First-principles data

| Crystal | Space group | Case | Method | Remark | Surface energy [J m⁻²] |
|---|---|---|---|---|---|
| Hf2RuNi | Fm-3m | (110) surface, 11.4 Å film | PBE | - | 1.71 |
| SrCuNiAs2 | I-4m2 | (100) surface, 8.3 Å film | PET-OMat-S (machine-learned potential) | - | 0.75 |
| LiPd | P-6m2 | (11-20) surface, 6.9 Å film | PET-OMat-S (machine-learned potential) | - | 1.09 |
| Hf2ZrMoPb2 | Immm | (001) surface, 15.1 Å film | PBE | doubtful: it includes the strain energy of another functional's geometry | 0.52 |
| Ti2NCl(11-20) slab | P-6m2, no. 187 | thickness t = 4.5 Å | PET-OMAD-S (machine-learned potential) | - | 1.29 |
| MoWGeSi3(110) slab | P4mm, no. 99 | thickness t = 4.6 Å | PET-MAD-S 1.6 (machine-learned potential) | - | 2.06 |
| ScInN2 | C2/m | (100) surface, 4.8 Å film | PBEsol | - | 2.24 |
| Sn2CGe(11-20) slab | R3m, no. 160 | thickness t = 5.9 Å | LDA | - | 0.54 |